First-principles data

When a Zn atom (bonded to 4 O at 1.93 to 1.97 Å) in amorphous In-Ga-Zn-O (In:Ga:Zn = 1:3:6) (defect-free quenched configuration #7) is calculated with HSE06 on r2SCAN geometries (remark: such values missed their lab check; a learned potential made the glass), the ⁶⁷Zn C_Q is 10.2 MHz. When a Zn atom (bonded to 4 O at 1.91 to 2.02 Å) in amorphous Ga-Zn oxide (Ga:Zn = 2:1) (defect-free, quenched sample 6) is calculated with HSE06 on r2SCAN geometries (remark: such values missed their lab check; a learned potential made the glass), the ⁶⁷Zn C_Q is -15.4 MHz.